Computed values

Formula & Symmetry & Case & Functional & Result \\
\hline
NiCu$_2$Co$_2$ & #1 & - & MACE-MPA-0 (machine-learned potential) & atomic volume 11.3 A^3/atom \\
BaGeAs$_2$O$_8$ & #12 & +1.6% biaxial strain in the (001) plane & HSE12 & theoretical band gap E$_g$ 5.34 eV \\
Cu$_3$Co$_2$Ta$_3$ & #189 & - & MACE-MPA-0 (machine-learned potential) & lowest optical phonon frequency at Γ (imaginary shown as negative) 85.53 cm^-1 \\
C$_{14}$H$_{16}$N$_2$O$_6$ & #2 & at 2 GPa & rVV10 & theoretical band gap E$_g$ 1.59 eV \\